r2SCAN meta-GGA gives Hf2AgIn3 (P4/mmm) an ε_2^inter(0.5 eV) of 41, an ε_2^inter(0.75 eV) of 33, an ε_2^inter(1 eV) of 24, an ε_2^inter(1.25 eV) of 23, an ε_2^inter(1.5 eV) of 25 and an ε_2^inter(2 eV) of 24. r2SCAN meta-GGA predicts that Sc3CSb (Cmcm, #63) has an ε_2^inter(0.5 eV) of 20, an ε_2^inter(0.75 eV) of 19, an ε_2^inter(1 eV) of 14, an ε_2^inter(1.25 eV) of 11, an ε_2^inter(1.5 eV) of 9.3 and an ε_2^inter(2 eV) of 11.